Q: What does PBEsol give for NbVCN [P-6m2]?
A: The formation energy is -0.7 eV per atom.

Q: What does HSE06 give for In₃P₂As [Imm2, #44]?
A: The computed smallest direct gap is 1.015 eV.

Task: estimate the WC result for pyrite-type lead dioxide.
Answer: lowest optical phonon at the zone centre (negative if imaginary) -82.50 cm⁻¹

Task: estimate the HSE06 result for Ga₄Al₃N₅P₂ [Cm, #8].
Answer: hole mass (harmonic mean over directions) 0.370 m_e

Task: estimate the PBEsol+U result for ZnPb3S4 [C2/m].
Answer: volume 23 Å³ per atom

Task: estimate the HSE06 result for InAl₄P₄As [R3m, #160].
Answer: computed band gap 1.9 eV

Task: estimate the HSE06 result for TaNb₄Mo [Cmmm, #65] (+1% uniaxial strain along [100]).
Answer: computed band gap 0.0 eV

Task: estimate the r²SCAN result for TaNbTi [Imma].
Answer: formation energy 0.1 eV per atom

Task: estimate the HSE06 result for TiGe [P6̄m2, #187] (on the lattice of SnGe).
Answer: magnetic moment 0.2 μB per atom

Q: What does PET-OMAD-S (machine-learned potential) give for In2Al2AsN3 [P3m1]?
A: The formation energy is -0.5 eV per atom.

Q: What does rev-vdW-DF2 give for Hf3Ni [P4/mmm] (remark: without LO-TO splitting)?
A: The highest zone-center phonon is 155 cm⁻¹.

Task: estimate the r²SCAN result for MnRhPtGa [F4̄3m, #216].
Answer: lowest optical phonon at the zone centre (negative if imaginary) 149.2 cm⁻¹

Q: What does r²SCAN give for VNb₂CN₂ [I4/mmm, #139]?
A: The volume is 10 Å³ per atom.

Q: What does PBEsol give for LaZnGe₂Si [I4mm, #107]?
A: The volume is 20 Å³ per atom.

Task: estimate the HSE06 result for SrAgP [P6₃/mmc, #194] (on the lattice of BaAgP).
Answer: computed band gap 0.4 eV

Task: estimate the PBEsol result for TiS [I41md].
Answer: lowest optical phonon at the zone centre (negative if imaginary) 216.8 cm⁻¹